| crystal | symmetry | method | result |
|---|---|---|---|
| LaTe2 (lanthanum telluride) | #71 | r2SCAN+rVV10 | electron band mass 0.29 m_e |
| Ca-Au-Al compound CaAu2Al | #62 | r²SCAN | shortest Au–Al bond length 2.59 angstrom; shortest Ca–Au bond length 3.09 angstrom |
| HgFePuO6 (mercury iron plutonium oxide) | #163 | r2SCAN+U | on-site magnetic moment m_Fe 3.93 μB; on-site magnetic moment m_Pu 1.38 μB |
| NdPt2Ge2 | I4/mmm | r²SCAN | 5d-projected local density of states at the Fermi level per eV per neodymium atom 0.67; 5d-projected local density of states at the Fermi level per eV per platinum atom 0.45; 4s-projected local density of states at the Fermi level per eV per germanium atom 0.060; 4p-projected local density of states at the Fermi level per eV per germanium atom 0.32 |